{"compound": "bare W(110) slab", "system": "reaction HfCp(NMe2)3 → C11H22HfN3* + H* (by C-H scission; HfCp(NMe2)3 = (cyclopentadienyl)tris(dimethylamido)hafnium) at a full inhibitor layer of pyridine (bound by pyridine → C5H4N* + ½ H2; 4.7 per nm²), A = 1.48 nm², P = 10 Pa", "method": "transition-state theory on rev-vdW-DF2//r2SCAN+rVV10", "remark": "not checked against measurements; a product has no bond to the surface, and might desorb; assumes that the H is carried off; with estimated vibrations", "log10(r_net / s⁻¹) per site at 150 °C, competing reactions neglected": -34.9, "log10(r_net / s⁻¹) per site at 250 °C, competing reactions neglected": -29.6, "log10(r_net / s⁻¹) per site at 350 °C, competing reactions neglected": -26.0}